Calculated properties

| Compound | Symmetry | Theory | Distance to the next valence band [eV] |
|---|---|---|---|
| sodium strontium indium fluoride (NaSrInF6) | P-31c | r²SCAN | 0.00 |